Calculated properties

MACE-MPA-0 (machine-learned potential) gives FeTa₅ (#123) a formation energy per atom of -0.04 eV/atom.
PBEsol gives Rh₂TiTa₃ (#99) a formation energy per atom of -0.35 eV/atom.
MACE-MPA-0 (machine-learned potential) gives PtCoCa₈ (#225) a formation energy per atom of -0.14 eV/atom.
PBEsol gives NiAs-type IrSn (P63/mmc) a formation energy per atom of -0.23 eV/atom.